Simulation summary

yttrium zirconate (P-1)
functional: HSE06 hybrid DFT
computed min. direct gap: 5.21 eV
computed E_gap with SO coupling: 4.97 eV

ScMoO4F (P4/nmm)
functional: G0W0@r2SCAN, before the exciton
computed G₀W₀ quasiparticle gap (excitonic effects neglected): 5.82 eV

TaAu2 (I4/mmm)
functional: r2SCAN meta-GGA
crystal density: 18.28 g/cm3
energy relative to competing phases: 13 meV per atom
cohesive energy of the solid: 5.02 eV per atom
electronic density of states at the Fermi level N(EF): 0.53 per eV per atom

MnFeAl2 (I4/mmm), double counting: fixed, bands: r2scan, kelvin: 600
functional: r2SCAN+DMFT at 600 K with a fixed double counting, paramagnetic
computed paramagnetic-phase band gap from dynamical mean-field theory: 0.0 eV
DMFT long-time local moment along one axis in the paramagnetic state, maximum over sites: 2.77 Bohr magnetons
largest unscreened (instantaneous) local moment along one axis within DMFT: 3.07 Bohr magnetons